Crystal; Space group; Case; Theory; Remark; Result
SrCa2Zn2; -; film with its surfaces parallel to the (100) planes, about 9 Å thick (on the ordered crystal's own axes), with Mg for the outermost Ca; DFT (PBEsol); doubtful; average DOS within approximately ±0.2 eV of the Fermi level 0.757 states/eV per atom
Sn2GeSSe5; Cm; -; r²SCAN+D3(BJ); -; ΔH_f -0.4 eV per atom
wolframite-type MgMoO4 (010) surface; -; 17.1 Å film; WC; doubtful: it includes the strain energy of another functional's geometry; γ_surf 0.6 J/m2
Fr2GeP2; Ibam; neutral P vacancy, 30-atom cell; GAM; -; "net magnetic moment of the simulation cell (spin only) 1 Bohr magnetons; maximum spin magnetic moment on a single atom 0.179 Bohr magnetons"